| formula | symmetry | case | functional | remark | result | experiment |
|---|---|---|---|---|---|---|
| TiTaGe | I4/mmm | (001) surface, 14.1 Å film | r2SCAN | - | surface energy σ 1.51 J/m² | - |
| TiCo | Pnma | (100) surface, 7.8 Å film | PBEsol | - | work function 3.42 eV | - |
| PbO2 | C2/m | (001) surface, 8.4 Å film | HSE06 | - | computed bandgap energy 1.21 eV | bulk PbO2 (β, P42/mnm): optical gap 1.7 eV |
| CrCoMgS₄ | Imma, #74 | neutral Vac(S) (next to 2 Co, 1 Cr and 1 Mg), supercell of 28 atoms | r2SCAN | doubtful: the moment doesn't fit the electron count, so bands are partly filled on this k-mesh | computed largest spacing between adjacent energy levels near the Fermi level 0.214 eV; computed energy gap between occupied and unoccupied states 0.000 eV | - |
| LuInO3 | Pnma | (100) surface, 11.4 Å film | MACE-MPA-0+D3(BJ) (machine-learned potential) | - | surface energy σ 1.57 J/m² | - |
| Ca2Ru3O8 | C2/m | - | PBEsol | doubtful | shear modulus (VRH average) 50.59 GPa; VRH-averaged elastic modulus E 136.2 GPa; Voigt-Reuss-Hill Poisson ratio ν_VRH 0.345; aggregate compressional wave velocity V_P 6.307 km/s; polycrystalline shear wave velocity 3.064 km/s; elastic Debye temperature θ_D 446.2 K | - |
| PtK₂ | Fm3̄m, #225 | - | PBEsol | - | computed bandgap energy 1.40 eV | - |
| CuSnSb2 | I-42d | (110) surface, 10.9 Å film | r2SCAN+SOC | - | near-Fermi-level density of states (DOS, window half-width ≈ 0.2 eV) 0.334 states/eV per atom | - |